First-principles data

* Cs2BrClF2 (I4mm), neutral Cs vacancy (site 1 of 2), 30-atom cell: GGA-PBEsol calculated widest gap in the density of states around E_F 2.980 eV, calculated electronic gap between occupied and empty levels 0.000 eV
* ScGaAl (P-6m2): DFT-LDA electronic DOS in a window of about ±0.4 eV centered on the Fermi energy 0.382 states/eV per atom
* Mn2Fe3Al4, thin (10-10)-oriented layer, thickness t ≈ 14 Å (ordered-cell indices): optB88-vdW electronic DOS in a window of about ±0.2 eV centered on the Fermi energy 0.827 states/eV per atom, spin polarisation in the vicinity of the Fermi level -19.79 %, largest on-site spin moment 3.398 Bohr magnetons
* Pd25Ge9 (P-3), Au substituting for Pd (next to 3 Ge and 9 Pd), 1 in 25: GGA-PBEsol electronic DOS in a window of about ±0.4 eV centered on the Fermi energy 0.426 states/eV per atom